{"compound": "GdO2", "space_group": "C2/m", "method": "HSE06", "shear modulus (Hill average) [GPa]": 50.63, "Young's modulus (Hill average) [GPa]": 136.0, "largest spin moment on one atom [μB]": 6.931, "Poisson's ratio (Hill average)": 0.343, "longitudinal speed of sound in a polycrystal [km/s]": 5.221, "transverse speed of sound in a polycrystal [km/s]": 2.552}
{"compound": "YBr3", "space_group": "R-3", "method": "MACE-MPA-0+D3(BJ) (machine-learned potential)", "shear modulus (Hill average) [GPa]": 6.39, "Young's modulus (Hill average) [GPa]": 16.21, "elastic constant C11 [GPa]": 23.20, "elastic constant C12 [GPa]": 9.49, "elastic constant C13 [GPa]": 4.52, "elastic constant C33 [GPa]": 22.10}
{"compound": "CoAu4Ni2Cu", "space_group": "P4mm", "method": "r²SCAN", "remark": "doubtful", "shear modulus (Hill average) [GPa]": 34.59, "Young's modulus (Hill average) [GPa]": 96.88, "elastic constant C11 [GPa]": 185.7, "elastic constant C12 [GPa]": 147.9, "elastic constant C13 [GPa]": 152.8, "elastic constant C33 [GPa]": 179.0}
{"compound": "Mo2GaC", "space_group": "P-6m2", "method": "MACE-MPA-0 (machine-learned potential)", "shear modulus (Hill average) [GPa]": 86.37, "Young's modulus (Hill average) [GPa]": 227.8, "energy relative to the P63/mmc structure [meV/atom]": 62.46, "Poisson's ratio (Hill average)": 0.319, "longitudinal speed of sound in a polycrystal [km/s]": 6.056, "transverse speed of sound in a polycrystal [km/s]": 3.123}
{"compound": "HgCdSeTe", "space_group": "Pmn21", "method": "SevenNet-l3i5 (machine-learned potential)", "shear modulus (Hill average) [GPa]": 12.33, "Young's modulus (Hill average) [GPa]": 33.29, "Poisson's ratio (Hill average)": 0.350, "longitudinal speed of sound in a polycrystal [km/s]": 2.876, "transverse speed of sound in a polycrystal [km/s]": 1.382, "elastic Debye temperature [K]": 143.6}
{"compound": "NiIr7", "space_group": "I4/mmm", "system": "cell parameters taken from NiCu7", "method": "MACE-MPA-0 (machine-learned potential)", "shear modulus (Hill average) [GPa]": 364.3, "Young's modulus (Hill average) [GPa]": 961.6, "elastic constant C11 [GPa]": 1296, "elastic constant C12 [GPa]": 699.2, "elastic constant C13 [GPa]": 684.5, "elastic constant C33 [GPa]": 1268}
{"compound": "Nb2Ni3Co", "space_group": "R-3m", "method": "MACE-MPA-0 (machine-learned potential)", "shear modulus (Hill average) [GPa]": 86.91, "Young's modulus (Hill average) [GPa]": 230.3, "elastic constant C11 [GPa]": 325.8, "elastic constant C12 [GPa]": 160.1, "elastic constant C13 [GPa]": 156.7, "elastic constant C33 [GPa]": 384.0}
{"compound": "MoPtAu", "space_group": "Cmmm", "system": "cell parameters taken from MoPdPt", "method": "PET-OMat-S (machine-learned potential)", "shear modulus (Hill average) [GPa]": 78.61, "Young's modulus (Hill average) [GPa]": 214.7, "Poisson's ratio (Hill average)": 0.365, "longitudinal speed of sound in a polycrystal [km/s]": 4.590, "transverse speed of sound in a polycrystal [km/s]": 2.113, "elastic Debye temperature [K]": 285.2}
{"compound": "Co5Pt2Ni", "space_group": "R3m", "method": "EAM (force field)", "shear modulus (Hill average) [GPa]": 57.21, "Young's modulus (Hill average) [GPa]": 155.6, "elastic constant C11 [GPa]": 281.7, "elastic constant C12 [GPa]": 149.7, "elastic constant C13 [GPa]": 127.9, "elastic constant C33 [GPa]": 293.8}
{"compound": "MnPtCo4", "space_group": "Cmmm", "method": "PET-OMat-S (machine-learned potential)", "shear modulus (Hill average) [GPa]": 86.01, "Young's modulus (Hill average) [GPa]": 220.7, "Poisson's ratio (Hill average)": 0.283, "longitudinal speed of sound in a polycrystal [km/s]": 5.053, "transverse speed of sound in a polycrystal [km/s]": 2.781, "elastic Debye temperature [K]": 402.1}
{"compound": "BiMoN3", "space_group": "Ama2", "method": "PET-OMAD-S (machine-learned potential)", "shear modulus (Hill average) [GPa]": 47.07, "Young's modulus (Hill average) [GPa]": 121.0, "Poisson's ratio (Hill average)": 0.286, "longitudinal speed of sound in a polycrystal [km/s]": 4.612, "transverse speed of sound in a polycrystal [km/s]": 2.525, "elastic Debye temperature [K]": 335.4}
{"compound": "Fe5B2Pb", "space_group": "I4/mcm", "method": "SevenNet-l3i5 (machine-learned potential)", "shear modulus (Hill average) [GPa]": 30.53, "Young's modulus (Hill average) [GPa]": 82.17, "elastic constant C11 [GPa]": 135.7, "elastic constant C12 [GPa]": 48.65, "elastic constant C13 [GPa]": 78.43, "elastic constant C33 [GPa]": 118.0}
{"compound": "RbIBr", "space_group": "Cm", "method": "r²SCAN", "shear modulus (Hill average) [GPa]": 2.60, "Young's modulus (Hill average) [GPa]": 7.14, "Poisson's ratio (Hill average)": 0.374, "longitudinal speed of sound in a polycrystal [km/s]": 1.934, "transverse speed of sound in a polycrystal [km/s]": 0.868}
{"compound": "MnPt6Ni", "space_group": "P4/mmm", "method": "PET-OMat-S (machine-learned potential)", "shear modulus (Hill average) [GPa]": 70.11, "Young's modulus (Hill average) [GPa]": 187.7, "elastic constant C11 [GPa]": 259.1, "elastic constant C12 [GPa]": 168.2, "elastic constant C13 [GPa]": 159.9, "elastic constant C33 [GPa]": 253.5}
{"compound": "Ba3Sr3Zn2CdGa3", "space_group": "Imm2", "method": "PET-OMAD-S (machine-learned potential)", "shear modulus (Hill average) [GPa]": 16.26, "Young's modulus (Hill average) [GPa]": 40.84, "Poisson's ratio (Hill average)": 0.256, "longitudinal speed of sound in a polycrystal [km/s]": 3.122, "transverse speed of sound in a polycrystal [km/s]": 1.788, "elastic Debye temperature [K]": 188.9}
{"compound": "Au4Cu3Hg", "space_group": "I4/mmm", "method": "MACE-MPA-0 (machine-learned potential)", "shear modulus (Hill average) [GPa]": 22.82, "Young's modulus (Hill average) [GPa]": 64.23, "elastic constant C11 [GPa]": 141.2, "elastic constant C12 [GPa]": 99.99, "elastic constant C13 [GPa]": 107.8, "elastic constant C33 [GPa]": 129.5}
{"compound": "Sr4TeSe3", "space_group": "Imma", "method": "PET-MAD-S 1.6+D3(BJ) (machine-learned potential)", "shear modulus (Hill average) [GPa]": 28.64, "Young's modulus (Hill average) [GPa]": 70.34, "highest zone-centre vibration of the computed cell [cm⁻¹]": 170.5, "energy relative to the P4/mmm order [meV/atom]": -1.878, "Poisson's ratio (Hill average)": 0.228, "longitudinal speed of sound in a polycrystal [km/s]": 4.178}
{"compound": "ZnCdSb8", "space_group": "P-1", "method": "PET-MAD-S 1.6 (machine-learned potential)", "shear modulus (Hill average) [GPa]": 11.65, "Young's modulus (Hill average) [GPa]": 30.78, "Poisson's ratio (Hill average)": 0.321, "longitudinal speed of sound in a polycrystal [km/s]": 2.693, "transverse speed of sound in a polycrystal [km/s]": 1.383, "elastic Debye temperature [K]": 146.2}
{"compound": "Ga4P3Bi", "space_group": "I-42m", "method": "PET-OMat-S (machine-learned potential)", "shear modulus (Hill average) [GPa]": 40.03, "Young's modulus (Hill average) [GPa]": 98.26, "elastic constant C11 [GPa]": 97.99, "elastic constant C12 [GPa]": 41.21, "elastic constant C13 [GPa]": 41.34, "elastic constant C33 [GPa]": 96.89}
{"compound": "HgBe7S5Se3", "space_group": "P3m1", "method": "SevenNet-0 (machine-learned potential)", "shear modulus (Hill average) [GPa]": 34.81, "Young's modulus (Hill average) [GPa]": 89.36, "elastic constant C11 [GPa]": 111.3, "elastic constant C12 [GPa]": 45.17, "elastic constant C13 [GPa]": 39.87, "elastic constant C33 [GPa]": 150.2}
{"compound": "BaTiH4", "space_group": "R-3m", "method": "MACE-MPA-0 (machine-learned potential)", "shear modulus (Hill average) [GPa]": 23.89, "Young's modulus (Hill average) [GPa]": 59.81, "elastic constant C11 [GPa]": 58.78, "elastic constant C12 [GPa]": 22.46, "elastic constant C13 [GPa]": 25.31, "elastic constant C33 [GPa]": 113.2}
{"compound": "Mg2CdZn2S5", "space_group": "I-4m2", "method": "SevenNet-0 (machine-learned potential)", "shear modulus (Hill average) [GPa]": 22.84, "Young's modulus (Hill average) [GPa]": 60.75, "elastic constant C11 [GPa]": 97.56, "elastic constant C12 [GPa]": 31.15, "elastic constant C13 [GPa]": 50.13, "elastic constant C33 [GPa]": 78.12}
{"compound": "Rh7Sn3", "space_group": "C2/m", "method": "MACE-MPA-0 (machine-learned potential)", "shear modulus (Hill average) [GPa]": 69.11, "Young's modulus (Hill average) [GPa]": 184.8, "Poisson's ratio (Hill average)": 0.337, "longitudinal speed of sound in a polycrystal [km/s]": 4.989, "transverse speed of sound in a polycrystal [km/s]": 2.473, "elastic Debye temperature [K]": 329.2}
{"compound": "NaMgBiI6", "space_group": "P312", "method": "r²SCAN", "shear modulus (Hill average) [GPa]": 7.11, "Young's modulus (Hill average) [GPa]": 18.48, "elastic constant C11 [GPa]": 30.58, "elastic constant C12 [GPa]": 13.33, "elastic constant C13 [GPa]": 8.73}
{"compound": "LuInTe3", "space_group": "Cmc21", "method": "MACE-MPA-0+D3(BJ) (machine-learned potential)", "shear modulus (Hill average) [GPa]": 11.82, "Young's modulus (Hill average) [GPa]": 30.51, "Poisson's ratio (Hill average)": 0.291}
{"compound": "KTlHg2Sb2", "space_group": "P-3m1", "method": "GGA-PBEsol", "shear modulus (Hill average) [GPa]": 12.93, "Young's modulus (Hill average) [GPa]": 33.14, "elastic constant C11 [GPa]": 68.82, "elastic constant C12 [GPa]": 37.59, "elastic constant C13 [GPa]": 13.69, "elastic constant C33 [GPa]": 19.55}
{"compound": "Na2CdSnSSe3", "space_group": "Cm", "method": "GGA-PBEsol", "shear modulus (Hill average) [GPa]": 4.75, "Young's modulus (Hill average) [GPa]": 13.51, "Poisson's ratio (Hill average)": 0.423, "longitudinal speed of sound in a polycrystal [km/s]": 3.021, "transverse speed of sound in a polycrystal [km/s]": 1.106}
{"compound": "SnPt2SeS2", "space_group": "C2/m", "method": "PET-OMat-S (machine-learned potential)", "shear modulus (Hill average) [GPa]": 28.16, "Young's modulus (Hill average) [GPa]": 72.60, "Poisson's ratio (Hill average)": 0.289, "longitudinal speed of sound in a polycrystal [km/s]": 3.351, "transverse speed of sound in a polycrystal [km/s]": 1.826, "elastic Debye temperature [K]": 218.5}
{"compound": "BaRhPO6", "space_group": "P-31c", "method": "MACE-MPA-0 (machine-learned potential)", "shear modulus (Hill average) [GPa]": 40.36, "Young's modulus (Hill average) [GPa]": 107.8, "elastic constant C11 [GPa]": 203.2, "elastic constant C12 [GPa]": 103.2, "elastic constant C13 [GPa]": 53.06, "elastic constant C33 [GPa]": 170.6}
{"compound": "AgInSn", "space_group": "F-43m", "system": "on the lattice of CuInSn", "method": "PET-OMat-S (machine-learned potential)", "shear modulus (Hill average) [GPa]": 13.68, "Young's modulus (Hill average) [GPa]": 39.52, "elastic constant C11 [GPa]": 134.2, "elastic constant C12 [GPa]": 110.5, "elastic constant C44 [GPa]": 15.06, "Poisson's ratio (Hill average)": 0.444}
{"compound": "Pt4Co2PdNi", "space_group": "Amm2", "method": "PET-OMat-S (machine-learned potential)", "shear modulus (Hill average) [GPa]": 59.76, "Young's modulus (Hill average) [GPa]": 163.1, "Poisson's ratio (Hill average)": 0.365, "longitudinal speed of sound in a polycrystal [km/s]": 4.221, "transverse speed of sound in a polycrystal [km/s]": 1.949, "elastic Debye temperature [K]": 271.0}
{"compound": "Mg2GeSiN4", "space_group": "I-42m", "method": "PET-OMat-S (machine-learned potential)", "shear modulus (Hill average) [GPa]": 95.41, "Young's modulus (Hill average) [GPa]": 238.7, "elastic constant C11 [GPa]": 231.7, "elastic constant C12 [GPa]": 142.7, "elastic constant C13 [GPa]": 102.1, "elastic constant C33 [GPa]": 281.7}